Task: estimate the r2SCAN+rVV10 result for Cs10Ga9H4MnO24 in P1, no. 1.
Answer: bulk modulus 39 GPa

Task: estimate the r2SCAN result for Fe6Ni5O16Ti in P2/m, no. 10.
Answer: bulk modulus 199 GPa